Simulation summary

We ran HSE06 on Ag3SnP7 (space group P21/m) and found that its calculated least direct gap is 1.22 eV.

We ran HSE06 on AlNbO4 (space group P2/c) and found that its calculated least direct gap is 4.90 eV.

We ran HSE06 on Sc2GeTe4 (space group C2/m) and found that its calculated least direct gap is 1.56 eV, its density is 5.36 g/cm³ and its energy above competing phases is 43 meV/atom.

When MgCd2Te3 (space group Imm2) is calculated with HSE06, the calculated least direct gap is 2.12 eV.

When Cu2MgIn2S5 (space group Cm) is calculated with HSE06, the calculated least direct gap is 1.26 eV and the calculated band gap with spin-orbit coupling is 1.25 eV.

We ran HSE06 on Bi3SbTe6 (space group R3m) and found that its calculated least direct gap is 0.74 eV.

In the lab, Cu2HgGeTe4 (I-42m) shows a density of 6.783 g/cm³ (stannite, 300 K, X-ray). When stannite-type Cu2HgGeTe4 is calculated with HSE06, the calculated least direct gap is 0.42 eV, the density is 6.56 g/cm³ and the energy above competing phases is -13 meV/atom.

We ran HSEsol on InO (space group I4/mmm) and found that its calculated least direct gap is 1.74 eV, its calculated band gap with spin-orbit coupling is 1.74 eV, its density is 6.15 g/cm³ and its energy above competing phases is 7 meV/atom.

We ran PBEsol on HfGeO4 (space group I4_1/a) and found that its calculated least direct gap is 4.29 eV.

We ran HSE06 on anhydrite II (CaSO4) and found that its calculated least direct gap is 8.70 eV.

We ran r2SCAN+U on Ba3Mn2O8 (space group R-3m) and found that its calculated least direct gap is 2.17 eV.

When Sn2Si2O7 (space group P-1) is calculated with HSE06, the calculated least direct gap is 4.08 eV and the calculated band gap with spin-orbit coupling is 4.03 eV.